First-principles data

Ga4Cd9Te11 (Pmm2, no. 25); HSE06; calculated band gap 0.60 eV
Sc3CuAl7Ge (Pmmm); r2SCAN; calculated band gap 0.00 eV